Calculated properties

| Compound | Symmetry | System | Functional | Remark | Result | observed |
|---|---|---|---|---|---|---|
| ScZnAlO4 | R3m | neutral Zn interstitial, 28-atom cell, from the pure elements | DFT-LDA | doubtful: it includes the strain energy of another functional's geometry | defect formation enthalpy ΔHf 4.42 eV | - |
| ordered Sc0.5In0.5N(010) slab | Cmmm | film thickness 18.3 Å | DFT (PBE) | - | valence band maximum below the vacuum level 3.85 eV | - |
| silicon(100) slab | C2/m | 10.4 Å layer with hydrogen surface passivation | HSE06@PBE | - | calculated band gap 1.76 eV | bulk Si (adamantine, Fd-3m): band gap = 1.12 eV (300 K) |
| MgMn2Ir | Ama2 | - | MACE-MPA-0 (machine-learned potential) | not the ground state | bulk modulus B 100 GPa | - |